Calculated properties

We ran r2SCAN+D3 on BiIBr2 (Pnma) and found that its electron mass in the lightest direction is 0.26 mₑ, its electron mass in the heaviest direction is 3.48 mₑ, its density-of-states mass of the electrons is 1.91 mₑ, its electrons' distance to the next band at their edge is 0.07 eV, its electrons' least distance to the next band, among the states near their edge is 0.00 eV and its hole mass in the lightest direction is 1.39 mₑ.
When AlZnAsSe (Pmm2) is calculated with r2SCAN meta-GGA, the electron mass in the lightest direction is 0.16 mₑ, the electron mass in the heaviest direction is 0.25 mₑ, the density-of-states mass of the electrons is 0.19 mₑ, the electrons' distance to the next band at their edge is 0.78 eV, the electrons' least distance to the next band, among the states near their edge is 0.73 eV and the hole mass in the lightest direction is 0.16 mₑ.
When ZrNCl (R-3m) is calculated with a calculation of effective masses (r2SCAN on HSE06+D3's structure, without spin-orbit coupling), the electron mass in the lightest direction is 0.53 mₑ, the density-of-states mass of the electrons is 2.95 mₑ, the electrons' distance to the next band at their edge is 1.16 eV, the electrons' least distance to the next band, among the states near their edge is 1.12 eV, the mean hole mass is 1.01 mₑ and the hole mass in the lightest direction is 0.92 mₑ.
When FeCr2Se4 (C2/m) is calculated with r2SCAN meta-GGA, the electron mass in the lightest direction is 5.25 mₑ, the electron mass in the heaviest direction is 33.38 mₑ, the density-of-states mass of the electrons is 11.86 mₑ, the electrons' distance to the next band at their edge is 0.19 eV, the electrons' least distance to the next band, among the states near their edge is 0.00 eV and the distance from the electrons' edge to the other spin's is 0.00 eV.
We ran r2SCAN+rVV10 on LiBaAs (lithium barium arsenide) (P-6m2) and found that its electron mass in the lightest direction is 0.099 mₑ, its electron mass in the heaviest direction is 0.565 mₑ, its density-of-states mass of the electrons is 0.295 mₑ, its electrons' distance to the next band at their edge is 1.70 eV, its hole mass in the lightest direction is 0.108 mₑ and its hole mass in the heaviest direction is 1.484 mₑ.
We ran r2SCAN meta-GGA on NaLaGe2Se4 (Cm) and found that its electron mass in the lightest direction is 0.27 mₑ, its electron mass in the heaviest direction is 1.36 mₑ, its density-of-states mass of the electrons is 0.81 mₑ, its electrons' distance to the next band at their edge is 0.55 eV, its electrons' least distance to the next band, among the states near their edge is 0.49 eV and its distance from the electrons' edge to the other spin's is 0.00 eV.
We ran a calculation of effective masses (r2SCAN on HSE06's structure, without spin-orbit coupling) on RbAuS (rubidium gold sulfide) (Cmcm) and found that its electron mass in the lightest direction is 0.38 mₑ, its electron mass in the heaviest direction is 1.95 mₑ, its density-of-states mass of the electrons is 1.06 mₑ, its electrons' distance to the next band at their edge is 0.54 eV, its electrons' least distance to the next band, among the states near their edge is 0.08 eV and its mean hole mass is 1.12 mₑ.
We ran r2SCAN meta-GGA on NaTlCr2O8 (sodium thallium chromium oxide) (I-4) and found that its electron mass in the lightest direction is 0.79 mₑ, its electron mass in the heaviest direction is 1.04 mₑ, its density-of-states mass of the electrons is 0.84 mₑ, its electrons' distance to the next band at their edge is 1.85 eV, its electrons' least distance to the next band, among the states near their edge is 1.75 eV and its hole mass in the lightest direction is 2.80 mₑ.